Q: What does r²SCAN give for Pt4Zr3Sb4 (space group I-42m) (at 300 kelvin)?
A: The cubic-to-harmonic force ratio in percent at classical thermal displacements is 14, the 100 × τ_4ph⁻¹/τ_total⁻¹ for heat-carrying modes is 3 and the coherences' conductivity κC as a percentage of total lattice thermal conductivity is 1.

Task: estimate the r²SCAN result for CaMoN3 (space group C2/m) (at 300 K).
Answer: cubic-to-harmonic force ratio in percent at classical thermal displacements 15, 100 × τ_4ph⁻¹/τ_total⁻¹ for heat-carrying modes 8 and coherences' conductivity κC as a percentage of total lattice thermal conductivity 4